DFT results

| Crystal | Case | Method | Remark | Initial-state indium 1s core-electron binding energy minus its mean value in the film without defects [eV] | Initial-state contribution to the In 1s binding energy shift, referenced to the same atom with no defect present [eV] |
|---|---|---|---|---|---|
| InGaZnO4 in a low-density amorphous state at 5.24 g/cm³ | In atom (bonded to 6 O; to 5 O without the defect; 3.34 Å from the defect) at an O vacancy (charge +2; the missing O was bonded to 2 In and 2 Zn; nearest metals Zn at 2.3 Å, In at 2.5 Å, Zn at 3.1 Å, Ga at 3.3 Å and In at 3.3 Å) | DFT (r2SCAN) | not checked against measurements; a learned potential made the glass; without the cell's charged background, about 0.2 eV higher per unit of positive charge; with the core hole its sign may differ | 0.87 | 0.35 |